Computed values

Q: What does r²SCAN give for monoclinic NbVIr$_{2}$Sn$_{2}$ (Pm)?
A: The non-SOC r2SCAN band gap is 0.56 eV.

Task: estimate the r²SCAN result for cubic Ba$_{3}$P$_{2}$ (Ia-3).
Answer: non-SOC r2SCAN band gap 1.29 eV

Q: What does r²SCAN give for rhombohedral Tl$_{2}$CaGeBr$_{6}$ (R3)?
A: The non-SOC r2SCAN band gap is 3.46 eV.

Q: What does r²SCAN give for triclinic C$_{10}$H$_{10}$Br$_{4}$Cl$_{2}$N$_{2}$O$_{2}$U (P-1)?
A: The non-SOC r2SCAN band gap is 2.35 eV.

Task: estimate the r²SCAN result for monoclinic Pb$_{2}$CdO$_{2}$I$_{2}$ (C2/m).
Answer: non-SOC r2SCAN band gap 2.58 eV

Task: estimate the r²SCAN result for tetragonal LiNbO$_{3}$ (P4mm).
Answer: non-SOC r2SCAN band gap 2.44 eV
As measured, LiNbO3 (trigonal, R3c) has a band gap of 4.0 eV.

Q: What does r²SCAN give for monoclinic Fr$_{2}$Ga$_{2}$As$_{2}$Se (C2/m)?
A: The non-SOC r2SCAN band gap is 0.71 eV.

Q: What does r²SCAN give for rhombohedral HgCdTe$_{2}$ (R3m)?
A: The non-SOC r2SCAN band gap is 0.20 eV.

Task: estimate the r²SCAN result for trigonal Ca$_{2}$MgS$_{3}$ (P-3m1).
Answer: non-SOC r2SCAN band gap 2.97 eV

Task: estimate the r²SCAN result for triclinic SiO$_{2}$ (P-1).
Answer: non-SOC r2SCAN band gap 6.58 eV
When SiO2 (phase not stated) is measured, the band gap is 9.0 eV (indirect).

Task: estimate the r²SCAN result for orthorhombic CsTiCl$_{5}$ (Imm2).
Answer: non-SOC r2SCAN band gap 2.82 eV

Q: What does r²SCAN give for orthorhombic Na$_{4}$(AsO$_{4}$)(OH) (Pnma)?
A: The non-SOC r2SCAN band gap is 4.34 eV.

Q: What does r²SCAN give for cubic BiCoSe (P2$_{1}$3)?
A: The non-SOC r2SCAN band gap is 0.39 eV.

Task: estimate the r²SCAN result for tetragonal Cu$_{2}$InAlSe$_{4}$ (I-4).
Answer: non-SOC r2SCAN band gap 0.69 eV

Q: What does r²SCAN give for monoclinic CsGaTe$_{2}$ (C2/c)?
A: The non-SOC r2SCAN band gap is 1.84 eV.

Task: estimate the r²SCAN result for CsYP2Se5S2 (C2, #5).
Answer: non-SOC r2SCAN band gap 1.80 eV